With r2SCAN, we obtain for tetragonal Cu2ScLuO2Te2 (P4mm) an a of 3.853 Å, a c-axis lattice parameter of 9.375 Å, a ρ_calc of 7.569 g/cm3 and a ⟨d_NN⟩ of 2.397 Å.
With r2SCAN, we obtain for monoclinic SnSSe (Cc) (remark: doubtful: two programs disagree under PBEsol) an a of 8.494 Å and a lattice constant b of 8.549 Å.
With PBEsol, we obtain for monoclinic Au3Li3H4F2 (Cm) an a of 5.430 Å, a lattice constant b of 9.269 Å, a c-axis lattice parameter of 5.559 Å, a ρ_calc of 8.181 g/cm3, a ⟨d_NN⟩ of 1.722 Å and a cell angle beta (conventional cell) of 108.5 °.
With r2SCAN, we obtain for rhombohedral ordered Mg0.2Cd0.6Zn0.2Te (R3m) an a of 4.558 Å, a c-axis lattice parameter of 56.01 Å, a ρ_calc of 5.264 g/cm3 and a ⟨d_NN⟩ of 2.770 Å.
With r2SCAN, we obtain for monoclinic InGeGaTe3 (C2) an a of 7.392 Å, a lattice constant b of 12.73 Å, a c-axis lattice parameter of 4.284 Å, a ρ_calc of 6.468 g/cm3, a ⟨d_NN⟩ of 2.995 Å and a mean Ga–neighbor distance (6 nearest neighbors) of 3.005 Å.
Calculations on monoclinic Sn2TiSe6 (C2/m) (uniaxial [010] strain of -2.4%) with r²SCAN+D3(BJ) yield an a of 14.02 Å, a lattice constant b of 3.647 Å, a c-axis lattice parameter of 9.085 Å, a ρ_calc of 5.632 g/cm3, a ⟨d_NN⟩ of 2.623 Å and a min. Se–1NN distance of 2.575 Å.
With r2SCAN, we obtain for Ti2ZnN (P63/mmc) (+1% biaxial strain in the (0001) plane) an a of 3.034 Å, a c-axis lattice parameter of 13.24 Å, a ρ_calc of 5.508 g/cm3, a ⟨d_NN⟩ of 2.259 Å, a min. N–1NN distance of 2.076 Å and a first-shell N bond distance (max.) of 2.076 Å.
Calculations on SrZnO2 (R-3m) with HSE06 yield an a of 3.823 Å, a c-axis lattice parameter of 17.95 Å, a ρ_calc of 4.058 g/cm3, a ⟨d_NN⟩ of 1.943 Å, a min. Zn–1NN distance of 1.746 Å and a first-shell Zn bond distance (max.) of 1.746 Å.
Calculations on rhombohedral MgTe (R3m) (-1% equibiaxial strain in (0001)) with r2SCAN yield an a of 4.530 Å, a c-axis lattice parameter of 33.83 Å, a ρ_calc of 3.776 g/cm3, a ⟨d_NN⟩ of 2.786 Å, a min. Te–1NN distance of 2.784 Å and a first-shell Te bond distance (max.) of 2.800 Å. In the lab, unstrained MgTe (wurtzite, P63mc) shows a density of 3.85 g/cm³.
With r2SCAN, we obtain for tetragonal NiFeTi4 (P4/mmm) an a of 2.979 Å, a c-axis lattice parameter of 9.614 Å, a ρ_calc of 5.957 g/cm3 and a ⟨d_NN⟩ of 2.581 Å.
With r2SCAN, we obtain for rhombohedral ordered Ga0.6Al0.4P0.4As0.6 (R3m) an a of 3.951 Å, a c-axis lattice parameter of 48.40 Å, a ρ_calc of 4.185 g/cm3 and a ⟨d_NN⟩ of 2.402 Å.
With r2SCAN, we obtain for tetragonal CaGeN (P4/nmm) an a of 3.644 Å, a c-axis lattice parameter of 7.169 Å, a ρ_calc of 4.420 g/cm3, a ⟨d_NN⟩ of 2.011 Å, a min. N–1NN distance of 1.832 Å and a first-shell N bond distance (max.) of 1.832 Å.